the reaction SiH2I2* → SiH2I* + I* on Co/Si-terminated CoSi(100) precovered with 2.6 acac per nm² (1.56 nm² cell, acac: acetylacetonate) was studied in rev-vdW-DF2 (remark: not checked against measurements; it may split as it lands; the layer rearranges into a higher form than its reference, and a lower one may exist), where its reaction energy (each species adsorbed separately) equals -0.01 eV.
the surface reaction H2O(ads) → OH(ads) + H(ads) on Cp-covered Mo(321) (2.4 Cp nm⁻²) (periodic surface cell of 1.67 square nanometres) was studied in optB88-vdW//rev-vdW-DF2 (remark: not checked against measurements; the layer rearranges into a lower form than its reference; the layer has a lower arrangement that the search missed), where its reaction energy (each species adsorbed separately) equals -1.73 eV.
N2H4* → NH2NH* + H* on Ru(0001) with 3.1 Me-amd per nm² (1.59 nm² cell, Me-amd: N,N'-dimethylacetamidinate) was studied in r2SCAN+rVV10//rev-vdW-DF2 (remark: not checked against measurements), where its reaction energy (each species adsorbed separately) equals -0.91 eV.
The etch step (*Ge)2(*SiF)GeF → the surface without it + GeF2(g) (GeF2 leaving, with its neighbour's F; once the site has reacted with 1 F2) on bare Si0.5Ge0.5(100) in the p(2×2) buckled-dimer reconstruction (lateral cell size: 1.22 nm²) was studied in r2SCAN+rVV10 (remark: this method missed its lab check on desorption; for the first to leave a perfect terrace; one random arrangement of the alloy; other bonds change too), where its reaction energy (to the separated products) equals 4.68 eV and its desorption energy of the gaseous product equals 1.16 eV.
bond scission in N(CH3)2* yielding CH3NCH2* + H* on Si-terminated Mo3Si(110) after adsorption of an additional 11.8 Si atoms nm⁻² (periodic surface cell of 1.35 square nanometres) was studied in RPBE//rev-vdW-DF2 (remark: not checked against measurements; the surface itself rearranges), where its reaction energy (each species adsorbed separately) equals 0.38 eV.
Within RPBE//r2SCAN+rVV10, the etch step (*Ge)GeCl3 → *GeCl + GeCl2(g) (GeCl2 leaving; once the site has reacted with 2 HCl) on Ge(100)-(2×1):H with one H per dimer atom (lateral cell size: 1.28 nm²) (remark: r2SCAN+rVV10 missed its lab check on desorption; may include the relief of strain in an etched pit) is found to have a reaction energy (to the separated products) of -0.04 eV and a desorption energy of the gaseous product of -0.02 eV.
the reaction SiH2Cl2* → SiHCl2* + H* on Si-terminated NiSi2(111) precovered with 5.2 CH2CHCH2 per nm² (periodic surface cell of 1.15 square nanometres) was studied in RPBE//rev-vdW-DF2 (remark: not checked against measurements; the surface itself rearranges; the layer has a lower arrangement that the search missed; the search may have missed a lower arrangement of the layer), where its reaction energy (each species adsorbed separately) equals 0.91 eV.
Within r2SCAN+rVV10, the reaction ZrCp(NMe2)3 → Zr(C5H5)(NMe2)2* + NMe2* (dissociative adsorption) on bare monoclinic HfO2(-111) (1.31 nm² cell) (remark: not checked against measurements) is found to have a reaction energy (from the separated reactants to the product) of -3.44 eV.
the reaction Cu(acac)2* → Cu(acac)* + acac* on Al/Cu-terminated η2-CuAl(001) (axes b < c < a) (acac: acetylacetonate) was studied in optB88-vdW//rev-vdW-DF2 (remark: this method puts whole depositions too far uphill), where its reaction energy (each species adsorbed separately) equals -1.19 eV.
Within optB88-vdW//rev-vdW-DF2, the CH2C(O)CHC(CH)O* + O* → CH2C(O)CHC(C)O* + OH* step on the (100) surface of Rh (remark: not checked against measurements) is found to have a reaction energy (each species adsorbed separately) of -0.04 eV.
SiClF3(a) → SiF3(a) + Cl(a) on Ti5Si3(0001)-Si/Ti was studied in optB88-vdW//rev-vdW-DF2 (remark: not checked against measurements; the program warned about an electronic state), where its reaction energy (each species adsorbed separately) equals -1.80 eV.
Within RPBE//rev-vdW-DF2, the CH3CH* + O* → CH3C* + OH* step on the (100) surface of Ir (remark: not checked against measurements) is found to have a reaction energy (each species adsorbed separately) of -0.81 eV.
Within HSE06-D3(BJ)//r2SCAN+rVV10 with a ωB97M-V cluster correction, the etch step (*O)SiF3 + HF(g) + H2O(g) → *OH + H2O(g) + SiF4(g) (HF breaking the last Si-O back bond, with H2O as the proton's relay; once the site has reacted with 2 HF) on α-cristobalite SiO2(101) with 4.9 NH2 per nm² (lateral cell size: 1.63 nm²) (remark: not checked against measurements; the surface is metastable, as it has a lower form) is found to have a reaction energy (from the separated reactants to the separated products) of 0.17 eV and a reaction energy (from the separated reactants to the adsorbed products, before desorption) of -0.69 eV.
decomposition of adsorbed HfH(NH)Cl to adsorbed HfHCl and adsorbed NH on Hf/N-terminated HfN(100) was studied in RPBE//rev-vdW-DF2 (remark: this method puts whole depositions too far uphill), where its reaction energy (each species adsorbed separately) equals 1.65 eV.
H2* → 2 H* on Al/Co-terminated CoAl(110) with 7.7 Cl atoms per nm² preadsorbed (periodic surface cell of 0.91 square nanometres) was studied in r2SCAN+rVV10//rev-vdW-DF2 (remark: not checked against measurements; it may split as it lands; the slab's lower magnetic state isn't used), where its reaction energy (each species adsorbed separately) equals -1.29 eV.
The ligand transfer F* + SiCl2(CH3)2 → Cl* + SiFCl(CH3)2, which hands Cl to a top Ga atom (originally bonded to 3 F and 2 O) on (010) surface of fluorinated β-Ga2O3, 11.6 F atoms/nm² (in-plane supercell area: 1.37 nm2) was studied in HSE06-D3(BJ)//r2SCAN+rVV10 (remark: not checked against measurements; the ligand ends on another atom; the surface is metastable, as it has a lower form), where its reaction energy (from the separated reactants to the separated products) equals -0.82 eV and its desorption energy of the gaseous product equals 0.38 eV.
Al(dmap)Cl2(ads) → AlCl2(ads) + dmap(ads) on Al-terminated NiAl(100) (dmap: 1-dimethylamino-2-propoxide) was studied in RPBE//rev-vdW-DF2 (remark: this method puts whole depositions too far uphill), where its reaction energy (each species adsorbed separately) equals 0.05 eV.
Within rev-vdW-DF2, the reaction CH2CCH2* → CH2CCH* + H* on Pt(111) (remark: not checked against measurements) is found to have a reaction energy (each species adsorbed separately) of 0.01 eV.
Within r2SCAN+rVV10//rev-vdW-DF2, dissociation of adsorbed HCl into adsorbed Cl and H on Si-terminated TaSi2(10-12) precovered with 5.2 Cl per nm² (periodic surface cell of 1.53 square nanometres) (remark: not checked against measurements) is found to have a reaction energy (each species adsorbed separately) of -1.26 eV.
Within rev-vdW-DF2, CH3C(C)(CH3)NH2* dissociation into CH3C(C)CH3* and NH2* on W(110) (remark: not checked against measurements) is found to have a reaction energy (each species adsorbed separately) of -0.57 eV.
Within r2SCAN+rVV10, the reaction Ge-Se + HBr → Ge-Br + H-Se of one molecule with one Ge-Se bond in a-GeSe2 (attack on the Ge of an GeSe4 unit at one 2.39 Å bond chosen for a low saddle point, leaving Se shared by 2 Ge with a bridging angle of 103°) (remark: this method missed its lab check on reaction energies; a learned potential made the glass; counted from a lower form of the glass) is found to have a reaction energy (from the free gas and the empty glass, negative if favourable) of -0.05 eV.
The ligand transfer F* + AlCl(CH3)2 → Cl* + AlF(CH3)2, which hands Cl to a top Al atom (originally bonded to 5 F) on α-AlF3(01-12) (CN = 5 site) (in-plane supercell area: 1.92 nm2) was studied in r2SCAN+rVV10 (remark: not checked against measurements; the ligand ends on another atom), where its reaction energy (from the separated reactants to the separated products) equals 0.14 eV.
Within rev-vdW-DF2//r2SCAN+rVV10, the etch step *AuF + *F → AuF2(g) (the Au is an adatom, and takes F from the terrace) on Au(111) with 0.9×10¹⁴ F/cm² on its terrace (in-plane supercell area: 1.16 nm2) (remark: not checked against measurements; its electronic state is in doubt; the open-shell product is less sure) is found to have a reaction energy (to the separated products) of 1.97 eV and a desorption energy of the gaseous product of 2.44 eV.
Within rev-vdW-DF2, Ni(tmeda)(C2H5)Cl* + H* → Ni(tmeda)Cl* + C2H6* on Ni(111) (tmeda: tetramethylethylenediamine) (remark: this method puts whole depositions too far uphill) is found to have a reaction energy (each species adsorbed separately) of -0.80 eV.